At the r2SCAN+rVV10 level, an O vacancy near the interface of amorphous SiO2 on amorphous InGaZnO4 (model 2) (0.5 Å into the amorphous InGaZnO4 from interface 2, total charge 0, reaction: the O vacancy + H2 → 2 H on its cations) (remark: one path at one site in one model; not checked against measurements) shows an energy of the initial state relative to the neutral site alone and H2 in the gas of 0.24 eV, an energy of the transition state relative to the neutral site alone and H2 in the gas of 1.41 eV and an energy of the final state relative to the neutral site alone and H2 in the gas of -0.75 eV.

According to r2SCAN, near-interface O vacancy in Al2O3/Si(001) (2.8 Å into the amorphous Al2O3 from interface 1, the upper (001) face of Si against Al2O3, total charge 0, reaction: the O vacancy + H2 → 2 H on its cations) (remark: one path at one site in one model; not checked against measurements) has an energy of the initial state relative to the neutral site alone and H2 in the gas of 0.28 eV, an energy of the transition state relative to the neutral site alone and H2 in the gas of 0.98 eV and an energy of the final state relative to the neutral site alone and H2 in the gas of -0.90 eV.

At the HISS level, a regular Si–O bond near the interface of a HfO2/SiO2/Si0.75Ge0.25(001) stack (Si0.75Ge0.25 strained to Si) (1.7 Å into the amorphous SiO2 from interface 1, the upper (001) face of Si0.75Ge0.25 against SiO2, total charge 0, reaction: among the atoms of Si-O + H2, a step that breaks Hf-H and H-H and forms O-H and Si-H) (remark: one path at one site in one model; not checked against measurements) shows an energy of the initial state relative to the neutral site alone and H2 in the gas of -0.24 eV and an energy of the final state relative to the neutral site alone and H2 in the gas of 1.77 eV.

According to r2SCAN, an O vacancy near the interface of SiO2 on the polar faces of GaN (1.1 Å into the amorphous SiO2 from interface 2, the N face, (000-1), of GaN against SiO2, total charge 0, reaction: Si-Si + H2 → Si-H + H-Si) (remark: one path at one site in one model; not checked against measurements) has an energy of the initial state relative to the neutral site alone and H2 in the gas of -0.02 eV, an energy of the transition state relative to the neutral site alone and H2 in the gas of 2.44 eV and an energy of the final state relative to the neutral site alone and H2 in the gas of 0.64 eV.

According to r2SCAN+rVV10, an S vacancy in the near-interface region of amorphous HfO2 on a single MoS2 layer (1.5 Å into the monolayer MoS2 from interface 2, total charge 0, reaction: the S vacancy + H2 → 2 H on its cations) (remark: one path at one site in one model; not checked against measurements) has an energy of the initial state relative to the neutral site alone and H2 in the gas of -0.03 eV and an energy of the final state relative to the neutral site alone and H2 in the gas of -0.27 eV.